Calculated properties

When the gas-phase dissociative electron attachment e⁻ + Ru(CO)3(tBu-dad) → Ru(CO)3⁻ + tBu-dad (tBu-dad: 1,4-di-tert-butyl-1,4-diazabutadiene) is calculated with PBE0-D3(BJ)//ωB97X-D3(BJ) (remark: not checked against measurements), the thermodynamic threshold energy at 0 K is 0.93 eV. When GaN (wurtzite), Hf content 18.8% of cation sites, compensating cation vacancies 6.25% of cation sites (zero stress, one Ga36Hf9N48 special quasirandom structure (SQS)) is calculated with LDA (remark: not checked against measurements; functionals disagree widely), the electromechanical coupling coefficient k_t² is 6.4 %. When an O atom (bonded to 1 In, 1 Ga and 2 Zn at 1.94 to 2.19 Å) (the higher in coupling of 2 such) in a-InGaZnO (In:Ga:Zn = 1:3:2) (defect-free, melt-quenched sample 3) is calculated with LAK on r²SCAN geometries (remark: such values missed their lab check; a learned potential made the glass), the nuclear quadrupole coupling constant C_Q of ¹⁷O is 2.65 MHz. We ran r²SCAN on r²SCAN+rVV10 geometries on a surface Mo atom (bonded to 10 Mo, and to W and Cl of the adsorbate; level with the adsorbate-free surface's top heavy atom; one of 3 alike) beside the adsorbed product of the step WCl4* → WCl3* + Cl* (earlier: WCl5 dissociates at its bond to Cl) on clean Mo(110) (at a coverage of 0.89/nm²) (remark: the product may have lower forms) and found that its net Bader charge of the molybdenum atom in the ground state is 0.17 e, its Q_Bader of Mo (final state, incl. core-hole charge) is -0.30 e and its CLS_max − CLS_min for Mo 3d5/2 over like atoms (initial state) is 0.22 eV. When a shorted capacitor of wurtzite Al0.67Sc0.33N (0001) between Al(111) electrodes (8 cation planes thick, ordered alloy with zigzag chains of the rarer cation, fcc Al strained to fit the film, abrupt single-domain model, with 1/3 N removed for each outermost cation at its top interface, polarized away from the top interface) is calculated with r²SCAN+rVV10 (remark: the same calculation in HSE06 missed its lab check), the n-type Schottky barrier with polarisation pointing away from the interface is 0.78 eV, the electron barrier Φ_e at the interface with positive bound polarization charge is 1.12 eV, the hole barrier height for polarization directed away from the interface is 2.53 eV and the hole injection barrier at the electrode to which the polarization points is 2.19 eV. We ran LAK on r²SCAN geometries on an O atom (bonded to 3 In; to 3 In and 1 Zn without the defect; 2.15 Å from the defect) at an O vacancy holding one H (charge -1; as H on metal; the missing O was bonded to 3 In and 1 Zn; nearest metals In at 1.7 Å, In at 2.0 Å, In at 2.3 Å, In at 3.5 Å and In at 3.9 Å) in a-InGaZnO (In:Ga:Zn = 10:1:1) (remark: such values missed their lab check; a learned potential made the glass; it may ionize in a larger cell; metals trap two of the electrons, and in HSE06 such forms are almost never as stable as charge +1) and found that its nuclear quadrupole coupling constant C_Q of ¹⁷O is 4.50 MHz. We ran LDA on perovskite SrTiO3 with 4 Ca for Sr in 8 formula units (one quasi-random cell, (001) film clamped to the lattice of SrRuO3, space group Pm, pseudocubic axes a ≤ b) (remark: the same calculation in PBEsol on the r2SCAN+rVV10 structure missed its lab check; for one orientation of the dopants) and found that its electronic contribution to the permittivity along a is 5.62, its b-axis optical permittivity is 5.96 and its ε_∞ along c is 6.10. We ran ωB97M-V//r²SCAN+rVV10 on clean anatase TiO2(101) with adsorbed SF4 (coverage 0.86 per nm², reacted: split into SF3 (on O) and F (on Ti), 1 S-F bond opened) (remark: not checked against measurements) and found that its energy of reactive adsorption from the gas phase, negative for exothermic adsorption is -1.09 eV. We ran RPBE on r²SCAN geometries on one impact of a neutral 25 eV H atom on bare monoclinic HfO2(-111) slab (incident along the normal, aimed at a point 0.1 Å from the highest Hf atom, on a line that passes 1.69 Å from O at the top and 0.10 Å from Hf 0.9 Å below the top, slab at 0 K, at the moment of the greatest force on the projectile) (remark: not checked against measurements; one trajectory, not a mean) and found that its potential energy V (zero for the slab at rest with the projectile far away) is 24.68 eV. We ran PBEsol ΔSCF on r²SCAN+rVV10 geometries on a C atom (bonded to H and 2 C) of intact adsorbed hexafluoroacetylacetone (enol) on Si3N4(0001) (β phase, NH2: 6.0 nm⁻², NH: 6.0 nm⁻²) (at a coverage of 0.67/nm²) (remark: not checked against measurements; at best metastable, as a reacted form is lower) and found that its C 1s binding energy shift vs. C bound to H and 2 C in gaseous hexafluoroacetylacetone is -4.01 eV. When an unsupported w-AlN(0001) film (P6_3mc, 10 cation layers) (2×2 cell, with 1 × (N³⁻ added on the positive face and N³⁻ taken off on the negative face) per 33 Å² cell) is calculated with LDA on r²SCAN+rVV10 geometries (remark: not checked against measurements; unsure, as the film's gap is nearly or fully closed in r2SCAN+rVV10), the surface energy σ (mean of both faces) is 3.36 J/m², the energy relative to bulk wurtzite (P63mc) is 349.3 meV per cation, the per-pair energy of adding charges to the surfaces of the bare film (negative means energetically favourable) is -2.039 eV and the E_vac(P+ face) − E_vac(P− face) is -0.26 eV. When the gas-phase reaction MoOCl4 → MoOCl3 + Cl is calculated with ωB97M-V//PBE0-D3(BJ), the BDE_298 is 181.2 kJ/mol, the Δ_rG (298 K, 1 bar) is 133 kJ/mol, the Δ_rG (500 K, 1 bar) is 101 kJ/mol and the Δ_rG (700 K, 1 bar) is 70 kJ/mol.